compound & space group & theory & G [GPa] & modulus of elasticity [GPa] \\
\hline
HfTa₃Nb₄ & No. 229 & r2SCAN & 45 & 124 \\
ScSnS₃ & No. 12 & r2SCAN & 28 & 68 \\
BeGeN₂ & No. 92 & r2SCAN & 129 & 318 \\
AgIn2AsTe2 & I-4m2 & r2SCAN+rVV10 & 17 & 45 \\